Simulation summary

r2SCAN+D3(BJ) gives Te₄O₆Cl₃F in P1 (remark: doubtful: the cell and its end members may not have kept one structure) an enthalpy of mixing ΔH_mix from the P1̄ end members Te₂O₃F₂ and Te₂O₃Cl₂ of 15.27 meV/atom.